DFT results

compound; symmetry; case; theory; result
SnPb5SeTeS4; Pm; -; PET-OMat-S (machine-learned potential); E_f -0.49 eV atom⁻¹
Cd6HgSe3Te4; Imm2, No. 44; substitutional S impurity at the Te site (site 1 of 4), 1 in 8; GGA-PBEsol; substitution energy -0.47 eV
Mg3AuZn2; P4/mmm, No. 123; substitutional Al impurity at the Zn site, 1 in 8; LDA; DOS near EF (about ±0.4 eV) 0.291 states/eV per atom
Nb4N5; I4/m, No. 87; (100) facet, 3.4 Å film; HSE; computed bandgap 0.00 eV